First-principles data

compound & space group & case & functional & calculated electronic band gap [eV] \\
\hline
rhombohedral AuAlS$_2$ & R$\bar{3}$m, #166 & +2% biaxial strain in the (0001) plane & PBEsol+D3(BJ) & 1.58 \\